First-principles data

crystal, space group, case, method, remark, result
Al(iPr)3 adsorbed on α-cristobalite SiO2(101) with 4.9 single silanols per nm², -, "non-dissociative adsorption, θ = 0.61 nm⁻²", ωB97M-V//r2SCAN+rVV10, the same calculation in r2SCAN+rVV10 missed its lab check, "energy of adsorption, negative when adsorption is favorable -1.47 eV"
underdense amorphous InGaZnO4 of density 5.53 g/cm³, -, "In atom (bonded to 4 O; to 5 O without the defect; 1.93 Å from the defect) at an O vacancy (charge 0; the missing O was bonded to 1 In, 1 Ga and 1 Zn; nearest metals Zn at 1.4 Å, Ga at 1.7 Å, In at 1.9 Å, Zn at 2.8 Å and Zn at 3.4 Å)", LAK on r2SCAN geometries, "such values missed their lab check, which had only other elements; a learned potential made the glass", C_Q(¹¹⁵In) -144 MHz
bare Cu(111), -, "acetylacetone (enol) adsorbed, 0.88 nm² cell", transition-state theory on rev-vdW-DF2//r2SCAN+rVV10, this method missed its lab check on desorption, Arrhenius E_a for molecular desorption at 250 °C 0.45 eV; log10 k_des (k_des in s⁻¹) for desorption of the intact molecule at 150 °C 11.1; log10 k_des (k_des in s⁻¹) for desorption of the intact molecule at 250 °C 12.2; log10 k_des (k_des in s⁻¹) for desorption of the intact molecule at 350 °C 12.8
dissociation of adsorbed SiBr3Cl into adsorbed SiBr2Cl and adsorbed Br on the Si-terminated (021) surface of C49-TiSi2 (indexed with a < c < b), -, -, rev-vdW-DF2, DFT didn't follow the whole path, d(Si–Br) at the transition state for the bond being cleaved 2.32 Å; magnitude of the TS imaginary frequency with the slab atoms held fixed 87 cm^-1; net QTAIM charge on the adsorbate in the transition state -0.23 e; zero-point vibrational energy correction to the forward reaction barrier -0.02 eV
adsorbed Cu monomer on a pseudomorphic Re double layer on Ru(0001), -, -, RPBE, the same calculation in r2SCAN+rVV10 missed its lab check on metal adatoms; the added element's arrangement is assumed, "adatom adsorption energy E_ads (gas-phase atom as zero, negative if bound) -2.900 eV"
a-InGaZnO (In:Ga:Zn = 1:4:1), -, "O atom (bonded to 1 In and 2 Ga at 1.85 to 2.08 Å) (the lower in coupling of 2 such), quenched sample no. 2, free of defects", DFT (r2SCAN), such values missed their lab check; a learned potential made the glass, ¹⁷O quadrupolar coupling constant C_Q 5.86 MHz; EFG asymmetry parameter η 0.46
pair of neutral Ti and Pd atoms in vacuum, -, "lowest state identified, atoms colliding head-on, vs. initial relative kinetic energy", scalar-relativistic ωB97M-V, not checked against measurements, turning-point distance for a collision energy of 1 eV 1.760 Å; turning-point distance for a collision energy of 3 eV 1.649 Å; turning-point distance for a collision energy of 10 eV 1.469 Å; turning-point distance for a collision energy of 30 eV 1.270 Å; turning-point distance for a collision energy of 100 eV 1.026 Å; turning-point distance for a collision energy of 300 eV 0.807 Å
W(110)/wz-Al0.67Sc0.33N(0001)/W(110) heterostructure under short-circuit conditions, -, "single-domain ordered alloy film of 6 cation planes, less abundant cation in zigzag chains, atomically sharp contacts to bcc tungsten strained to the film", RPBE on r2SCAN+rVV10 geometries, the same calculation in r2SCAN+rVV10 missed its lab check; the film is so thin that its interfaces distort its middle; includes any change in the interface's bonding, change in electron Schottky barrier height on polarization reversal (P away from minus toward the electrode) -0.59 eV
wurtzite AlN, P63mc, "Ca on Al's site, net spin 1 μB at charge 0 and 0 μB at charge -1", HISS, such values missed their lab check, "energy released on relaxing charge state 0 from the equilibrium geometry of charge state -1 to its own 0.90 eV; Huang–Rhys factor in charge state 0, starting from the geometry of charge state -1 15; accepting-mode phonon energy ħΩ for charge state 0, along the 0/-1 configuration coordinate 51 meV; energy released on relaxing charge state -1 from the equilibrium geometry of charge state 0 to its own 0.94 eV; Huang–Rhys factor in charge state -1, starting from the geometry of charge state 0 15; accepting-mode phonon energy ħΩ for charge state -1, along the 0/-1 configuration coordinate 55 meV"
gas-phase dissociation GePhCl3 → GeCl3 + Ph, -, -, B2GP-PLYP-D3(BJ)//ωB97X-D3(BJ), not checked against measurements, D_0 3.86 eV
4H-silicon carbide, -, "O-on-C substitution paired with an As-on-Si substitution, 4H polytype, charge +2, spin 1/2, on the hexagonal site of C and the quasi-cubic site of Si, about Cs symmetry, nucleus: C with 3 Si at 1.89 to 1.90 Å and 1 As at 1.90 Å, 1.9 Å from the atom with the most spin", hybrid DFT (HSE06), -, smallest-magnitude principal value of the ¹³C hyperfine tensor 0.56 MHz; A(¹³C) principal value (second largest in magnitude) 1.03 MHz; ¹³C hyperfine tensor eigenvalue with the largest absolute value 26.8 MHz; core contribution to A_iso(¹³C) -8.31 MHz
dissociative ionization of gas-phase CHF2CN by electron impact to give CHFCN⁺ + F + 2e⁻, -, parent molecule: difluoroacetonitrile, ωB97M-V//ωB97X-D3(BJ), -, 0 K thermochemical threshold energy 14.34 eV
"OH/NH-terminated β-Si3N4(0001) (6.0 OH/nm², 6.0 NH/nm²)", -, "etch step (*N)2(*NH)SiF + HF(g) + NH3(g) → (*N)(*NH)SiF2 + *NH + NH3(g) (HF breaking the Si-N back bond (to *N), with NH3 as the proton's relay), simulation cell of 1.50 nm²", HSE06-D3(BJ)//r2SCAN+rVV10 with a CCSD(T) cluster correction, "not checked against measurements; the surface is metastable, as it has a lower form", co-adsorption energy of the two reactant molecules (negative if bound) -1.14 eV; net energy change from isolated reactants to isolated products 0.06 eV; ΔE_rxn from isolated reactants to adsorbed products (before desorption) -0.31 eV
hydroxylated monoclinic HfO2(-111) with terminal and bridging OH densities of 2.3 and 2.3 nm⁻² respectively, -, "band of the O-H stretch of OH bonded to Hf (one mode per cell) at the reacting site before the step O-H* + HfCl4 → O-HfCl3* + HCl, in-plane cell area of 1.3 nm²", rev-vdW-DF2, such values missed their lab check in r2SCAN+rVV10, harmonic frequency 3684 cm^-1
gaseous WSCl3, -, name: trichlorosulfidotungsten, binary-encounter-Bethe (BEB) theory on Hartree-Fock orbitals with an ωB97M-V threshold, not checked against measurements; Hartree-Fock's electronic state may differ from DFT's, "rate coefficient for ionization by electron impact (Maxwell–Boltzmann distribution, k_BT_e = 2 eV) 3.7e-16 m³/s; rate coefficient for ionization by electron impact (Maxwell–Boltzmann distribution, k_BT_e = 3 eV) 3.1e-15 m³/s; rate coefficient for ionization by electron impact (Maxwell–Boltzmann distribution, k_BT_e = 5 eV) 2.1e-14 m³/s; rate coefficient for ionization by electron impact (Maxwell–Boltzmann distribution, k_BT_e = 10 eV) 1.1e-13 m³/s"
H3O⁺-promoted hydrolysis of the Si–N bond of the Si3N4 model cluster SiF3-N(SiH3)2 in water, -, "3 extra explicit H2O, [etchant] = 1 M, associative alternative to the lowest pathway found", PBE0-D3(BJ)/SMD//B3LYP-D4, this method missed its lab check; ωB97M-V's Si-N barriers are far below those from measured etch rates, activation free energy at 25 °C (largest rise from the reactants or any earlier minimum) 68.7 kJ mol⁻¹
reaction 2 Al(CH3CH(CH2)CH3)3(g) + IrCp(CO)2(g) → IrAl(s) + AlCp(g) + 6 CH3C(CH2)CH3(g) + 2 CO(g) + 3 H2(g), -, -, r2SCAN+rVV10//rev-vdW-DF2, "this method missed its lab check, putting depositions too far uphill", "electronic contribution to the reaction energy 4.90 eV; free energy of reaction, ΔG_r, at 200 °C and a partial pressure of 1 bar for each gas -2.34 eV; free energy of reaction, ΔG_r, at 300 °C and a partial pressure of 1 bar for each gas -3.64 eV; free energy of reaction, ΔG_r, at 400 °C and a partial pressure of 1 bar for each gas -4.93 eV"
CHCHCCHCH adsorbate on the aluminum-terminated (001) face of θ-CuAl2, -, -, RPBE//rev-vdW-DF2, the same calculation in rev-vdW-DF2 missed its lab check, "E_f (vs. CH4(g), H2(g)) 6.61 eV"
wurtzite-type AlN with magnesium substituted on 25% and titanium on 25% of the cation sites, -, "zero external stress, single Al24Mg12Ti12N48 SQS cell, concerted ferroelectric switching via layered hexagonal geometry", r2SCAN+rVV10, -, average displacement of the anions with respect to the cations 1.076 Å; effective charge per anion over the polarization reversal path -3.02 e
NaCl-type Al0.67Sc0.33N with magnesium substituting for 2.08% of the cations and oxygen for 2.08% of the anions, -, "zero external stress, random alloy modelled by one Al31Sc16MgN47O SQS", HSE06 on r2SCAN+rVV10 geometries, this method missed its lab check, computed electronic band gap (counting any defect levels) 2.60 eV
gas-phase reaction Ta((CH3)3CN)(N(CH3)2)3 → Ta(N(CH3)2)3 + (CH3)3CN, -, -, RPBE//PBE0-D3(BJ), "not checked against measurements; a species has a lower, rearranged form", reaction enthalpy at 298 K 535.9 kJ mol⁻¹
osmium, P63/mmc, "isolated [2-1-10] nanowire with a diameter of 0.81 nm, made, 10 atoms per unit cell", DFT (r2SCAN), "magnetic here, unlike the bulk, perhaps spuriously", mean bond-length relaxation (d_relaxed − d_ideal)/d_ideal from the ideal cut -2.5 %; largest center-to-center distance between atoms across the nanowire 7.2 Å
surface reaction AlHI* → AlI* + H* on the Al-terminated γ-TiAl(110) surface, -, -, r2SCAN+rVV10//rev-vdW-DF2, this method puts whole depositions too far uphill; the slab's lower magnetic state isn't used, ΔE of reaction with adsorbates at infinite separation -0.55 eV
r-TiO2 (rutile phase), -, "P42/mnm film, (001) orientation, in-plane lattice interpolated 50% from unstrained toward RuO2", DFT (LDA), not checked against measurements, energy of the strained cell relative to the stress-free cell 13.4 meV per formula unit; average in-plane stress (tensile positive) -5.5 GPa; imposed biaxial strain (positive values are tensile) -1.33 %
C₅H₅N on bare Rh(111), -, "non-dissociative adsorption, θ = 1.01 nm⁻²", rev-vdW-DF2, the same calculation in r2SCAN+rVV10 missed its lab check, "energy of adsorption, negative when adsorption is favorable -2.33 eV"
gas-phase dissociative ionization e⁻ + Si(OMe)2(OiPr) → Si(OMe)(OiPr)⁺ + OCH3 + 2 e⁻, -, -, B2GP-PLYP-D3(BJ)//ωB97X-D3(BJ), not checked against measurements, 0 K thermochemical threshold energy 11.08 eV
tungsten on the Ni sublattice at the Σ3 (112)[1-10] symmetric tilt grain boundary in NiAl with the CsCl structure, -, solute concentration per unit boundary area: 4.98 nm⁻², PBEsol + Landauer transport, the same calculation in r2SCAN missed its lab check on pure metals' clean boundaries; may not be converged, ΔRA relative to the clean boundary 0.842 fΩ m²; specific resistance (resistance × area) 1.12 fΩ m²; electron reflection coefficient R (mean) 54.1 %; Landauer G/A 0.4820 ×10¹⁵ S/m²
"P42/nmc tetragonal HfO2, Mg on 3.12% of cation sites, compensating O vacancies on 1.56% of O sites", -, "film constrained in plane to the (111) net of the polar phase, biaxially strained by -2%, own lowest-energy orientation, alloy modeled by one Hf31MgO63 SQS", r2SCAN+rVV10, "the tetragonal cell is distorted, and is tetragonal only on average", average transverse effective charge Z*_T of Mg 2.23 e; average transverse effective charge Z*_T of Hf 5.19 e; average transverse effective charge Z*_T of O -2.59 e
Σ3 (111)[1-10] symmetric tilt grain boundary in CsCl-type RuAl, -, -, r2SCAN + Landauer transport, this method missed its lab check on pure metals' clean boundaries, specific resistance (resistance × area) 1.50 fΩ m²; electron reflection coefficient R (mean) 67.6 %; Landauer G/A 0.4492 ×10¹⁵ S/m²
pair of neutral Al and Cd atoms in vacuum, -, "lowest-lying state found, measured from the free-atom dissociation limit", scalar-relativistic Hartree-Fock, not checked against measurements, interaction potential at an internuclear distance of 0.2 Å 11150.9 eV; interaction potential at an internuclear distance of 0.25 Å 6854.3 eV; interaction potential at an internuclear distance of 0.3 Å 4535.9 eV; interaction potential at an internuclear distance of 0.35 Å 3167.1 eV; interaction potential at an internuclear distance of 0.4 Å 2248.1 eV; interaction potential at an internuclear distance of 0.45 Å 1613.6 eV
amorphous ternary oxide containing indium and zinc in a mole ratio of 1 to 1, -, "In atom (bonded to 5 O; 3.52 Å from the defect) at interstitial H (charge +1; as a hydroxyl; nearest metals Zn at 2.5 Å, In at 2.6 Å, In at 2.6 Å, Zn at 2.6 Å and Zn at 2.9 Å)", DFT (r2SCAN), "not checked against measurements; a learned potential made the glass; includes a lasting rearrangement of the glass; without the cell's charged background, about 0.2 eV higher per unit of positive charge; with the core hole its sign may differ", "In 1s BE shift (initial state only) vs. mean In BE of the defect-free film -0.01 eV; In 1s binding energy shift in the initial-state approximation, relative to the same atom without the defect 0.04 eV"
the transition state of the gas-phase reaction MoCl5 + C6H5OH → Mo(OC6H5)Cl4 + HCl, -, "doublet path; second reactant: a molecular model of a phenolic hydroxyl; surface modeled: an oxidised carbon mask, or a resist", ωB97X-D3(BJ), -, distance between the Mo and Cl atoms of the bond being broken 2.65 Å; order of the breaking molybdenum-chlorine bond from Mayer analysis 0.55; distance between the H and O atoms of the bond being broken 1.33 Å; order of the breaking hydrogen-oxygen bond from Mayer analysis 0.27; length of the forming Mo–O bond 2.00 Å; Mayer's bond order for the nascent molybdenum-oxygen bond 0.66